At the r2SCAN level, Sb substituting for Mo in TiNb2MoN4 [P-6m2] (1 in 4) shows a substitution energy E_sub of 5.36 eV.
At the PBEsol level, a (101) slab of GeHf2 (approximately 8 Å thick) shows a WF of 3.64 eV.